DFT results

At the r2SCAN on HSE06 geometries level, the P–H complex (P_Si–H_i) in beta-trisilicon tetranitride (charge +1, spin 1/2, about C1 symmetry, nucleus: N with 3 Si at 1.73 to 1.75 Å, 2.41 Å from the atom with the most spin) (remark: this charge is never the stable one; in a test radical the isotropic part was over 25% off the all-electron value) shows an a_iso(¹⁴N) of 7.06 MHz and a nitrogen-14 anisotropic hyperfine parameter (A∥ − a)/2 of 3.22 MHz.